1. bilayer of α-In2Se3 (fourfold side down) on α-In2Se3 (fourfold side up) midway between AcBbA BcCaB and AcBbA CaAbC stacking, sites lettered from the bottom, anions in capitals, doped by two symmetric gates, carriers at 300 K, atoms held fixed: r2SCAN+rVV10 (remark: not checked against measurements) electronic free energy relative to AcBbA BcCaB stacking with 3×10¹³ holes per cm² 19.52 meV per unit cell, electronic free energy relative to AcBbA BcCaB stacking with 1×10¹³ holes per cm² 19.89 meV per unit cell, electronic free energy relative to AcBbA BcCaB stacking with 0.3×10¹³ holes per cm² 19.94 meV per unit cell, electronic free energy relative to AcBbA BcCaB stacking with no carriers 19.94 meV per unit cell, electronic free energy relative to AcBbA BcCaB stacking with 0.3×10¹³ electrons per cm² 19.97 meV per unit cell, electronic free energy relative to AcBbA BcCaB stacking with 1×10¹³ electrons per cm² 19.99 meV per unit cell